Calculated properties

At the DFT-PBEsol level, Nb_Si-V_Si pair in niobium silicide (NbSi$_2$) (space group P6$_2$22) (remark: the same calculation in r2SCAN missed its lab check on diffusion in compounds; a lower path may exist) shows an activation energy for migration within the ab plane of 2.30 eV and an E$_a$ for diffusion in the a–b plane, formation energy included, stoichiometric material at 300 °C of 6.64 eV. At the PBEsol + Boltzmann transport with a constant mean free path level, lithium strontium germanide (LiSr$_2$Ge$_3$) (space group Pnnm) (r2SCAN structure, axes c < a < b) (remark: not checked against measurements) shows a Δρ$_⊥$/ρ$_0$ (orbital, averaged over three axes, Bλ = 100 T·nm) of 1.4 %, a Δρ$_⊥$/ρ$_0$ (orbital, averaged over three axes, Bλ = 1000 T·nm) of 73 %, an orbital Δρ/ρ (B ∥ I, three-axis average, Bℓ = 100 T nm) of 0.81 % and an orbital Δρ/ρ (B ∥ I, three-axis average, Bℓ = 1000 T nm) of 22 %.